Simulation summary

## zinc aluminate spinel, substitutional Mo on the Al site, 1 of 8 replaced
r²SCAN+rVV10 results
calculated energy gap between occupied and unoccupied states: 1.775 eV

## wolframite-type magnesium tungsten oxide in No. 13, substitutional Ag on the Mg site, 1 of 4 replaced
DD-RSH-CAM results
calculated energy gap between occupied and unoccupied states: 3.300 eV
net spin magnetization integrated over the cell: 1 Bohr magnetons
maximum site-projected spin moment: 0.664 Bohr magnetons

## hexagonal mercury oxide, substitutional P on the O site, 1 of 12 replaced
PBEsol+D3(BJ) results
calculated energy gap between occupied and unoccupied states: 0.108 eV

## MgZn2WO6 in R3, neutral W vacancy, 40-atom cell
RS-DDH results
calculated energy gap between occupied and unoccupied states: 2.232 eV
net spin magnetization integrated over the cell: 6 Bohr magnetons
maximum site-projected spin moment: 0.831 Bohr magnetons